First-principles data

SCAN+rVV10 run on Ti2IrGe2 (P4/mnc, no. 128), neutral interstitial H atom (H(i)), 40 atoms/cell finished: DOS near E_F (about ±0.4 eV) = 0.622 states/eV per atom
DFT (LDA) run on CaZn2Sn2 (P4/nmm, no. 129), neutral Zn monovacancy (V(Zn)) (5-fold site), 30 atoms/cell finished: DOS near E_F (about ±0.4 eV) = 0.278 states/eV per atom